| Crystal | Symmetry | Method | Result |
|---|---|---|---|
| FrRbHgF4 | I4mm | DFT (r2SCAN) | closest Hg–F contact distance 2.23 Å; closest Fr–F contact distance 2.87 Å; closest Rb–F contact distance 2.90 Å |
| tetragonal BiGa₂Zn₂ | I4/mmm, #139 | DFT (r2SCAN) | Zn–Zn nearest-neighbor distance 2.49 Å; closest Zn–Ga contact distance 2.65 Å; closest Zn–Bi contact distance 3.13 Å |
| orthorhombic InPd₂Sr | Pmma, #51 | DFT (r2SCAN) | spectral reflectance R(λ) at 450 nm 53 %; spectral reflectance R(λ) at 550 nm 58 %; spectral reflectance R(λ) at 633 nm 62 %; spectral reflectance R(λ) at 650 nm 62 % |
| K2Na2ThO4 | C2/m | DFT (r2SCAN) | V/N 18.6 Å³ per atom |